formula & symmetry & case & functional & result \\
\hline
Sc4SnN3 & No. 194 & (0001) face & r2SCAN & surface energy γ 2.0 J/m² \\
Pt5AlP & P4/mmm & - & r2SCAN & enthalpy of formation -0.7 eV per atom \\
ordered Cd0.8Zn0.2O & No. 36 & (0 1 0) face & r2SCAN & surface energy γ 0.9 J/m² \\
TaRu2Zn & Fm-3m & - & Eliashberg theory (on r2SCAN's linear response, with PBEsol's spin-orbit correction) & electron–phonon coupling constant times mean square phonon energy 161 meV²; α²F-weighted log-average phonon energy from r2SCAN, including any correction for SOC 17.1 meV \\
Y3InS6 & Pnnm & - & r2SCAN & shear modulus of elasticity 41 GPa; Young's modulus 106 GPa \\
Nb2Cr2C3 & R-3m & - & r2SCAN & enthalpy of formation -0.3 eV per atom \\
LiMgIn & No. 156 & - & r2SCAN & shear modulus of elasticity 16 GPa; Young's modulus 43 GPa \\
Ca4GdSe5 & No. 87 & - & HSE06 & calculated VBM–CBM gap 0.0 eV \\
AgCd2AlS4 & No. 121 & - & HSE06 & maximum directional lattice thermal conductivity κ_lat at room temperature (BTE with HSE06 force constants) 2.92 W/(m·K); increase in lattice thermal conductivity on isotopic purification at room temperature (HSE06) 0.5 % \\
Ta3Te2 & I4/mmm & - & r2SCAN, from the Fermi surface & mean intraband plasma frequency 4.19 eV \\
Nb12O29 & No. 12 & - & HSE06 & calculated VBM–CBM gap 0.0 eV \\
HfZnGa & P-6m2 & (11-20) surface & PBEsol & work function 4.6 eV \\
Mg2SnGeN4 & Pc & - & r2SCAN & atomic volume 13 Å^3/atom \\
SrZn2Sb2 & No. 164 & - & r2SCAN+rVV10 & ρ 5.73 g cm⁻³; energy above the convex hull of competing phases -34 meV atom⁻¹; atomisation energy per atom 2.77 eV per atom; electronic density of states at the Fermi level N(EF) 0.01 per eV per atom \\
Sr3Ta2O8 & No. 88 & - & r2SCAN & phonon mean-free-path at a normalised accumulated thermal conductivity of 0.5 at room temperature (Peierls–Boltzmann equation, r²SCAN) 25.1 nm; proportion of heat-carrying phonon scattering due to four-phonon interactions in an r2SCAN BTE calculation at room temperature 4.7 % \\
BiAl(BO3)2 & No. 148 & - & r2SCAN & ρ 5.76 g cm⁻³; energy above the convex hull of competing phases 3 meV atom⁻¹; atomisation energy per atom 6.01 eV per atom \\